Calculated properties

## W diffusion along the coincidence interface of Cu(111) with β-Si3N4(0001), matched at 9:1 surface cells, rotated by 0°, Si3N4 strained by -0.3% and -0.3%
RPBE results
remark: the same calculation in r2SCAN missed its lab check; an idealized interface; may depend on the cell's width
E_m^[-101] (W interstitial/interstitialcy): 1.50 eV
E_m^[1-21] (W interstitial/interstitialcy): 1.50 eV